Calculated properties

Within HSE06 on r2SCAN geometries, an O atom (neighbours Ga at 1.96 Å (which has 4 O), In at 2.12 Å (5 O), Zn at 2.16 Å (4 O), In at 2.23 Å (5 O); 2.07 Å from the defect) at an O vacancy holding one H (charge -1; as H on metal; the missing O was bonded to 1 In, 2 Ga and 1 Zn; nearest metals Ga at 1.8 Å, Ga at 2.1 Å, In at 2.3 Å, Zn at 2.4 Å and In at 3.7 Å) in InGaZnO4 in the amorphous phase (remark: such values missed their lab check; a learned potential made the glass; metals trap two of the electrons, and in HSE06 such forms are almost never as stable as charge +1) is found to have a C_Q(¹⁷O) of -2.63 MHz and an EFG tensor asymmetry of 0.71.